Calculated properties

| Formula | Symmetry | Functional | Remark | Mean distance from the Li site to its 4 nearest neighbours [Å] |
|---|---|---|---|---|
| In5LiTe8 | C2 | GGA-PBEsol | doubtful | 2.728 |